First-principles data

ωB97X-D3(BJ) predicts that gaseous IrO2F⁺ (doublet, cation of: fluorodioxoiridium) has a shortest Ir-O distance (center to ligand) of 1.637 Å, a longest Ir-O distance (center to ligand) of 1.663 Å, a Ir-F distance of 1.799 Å, a smallest F-Ir-O angle of 115 degrees, a largest F-Ir-O angle of 125 degrees and a O-Ir-O angle of 121 degrees.
DFT (r2SCAN) predicts that a Ga atom (neighbours O at 1.82, 1.84, 1.87 and 1.93 Å; nearest metal Zn at 2.98 Å; 4.17 Å from the defect) at an O vacancy (charge +1; the missing O was bonded to 1 In, 1 Ga and 1 Zn; nearest metals Ga at 1.7 Å, In at 2.1 Å, Zn at 2.4 Å, In at 3.5 Å and In at 3.5 Å) in amorphous In-Ga-Zn-O (In:Ga:Zn = 1:1:4) (remark: a learned potential made the glass; it may ionize in a larger cell; this form is never the stable one in HSE06) has a net s spin on the atom (in its PAW sphere) of 0.003 electrons, a net p spin on the atom (in its PAW sphere) of 0.003 electrons and a net d spin on the atom (in its PAW sphere) of 0.001 electrons.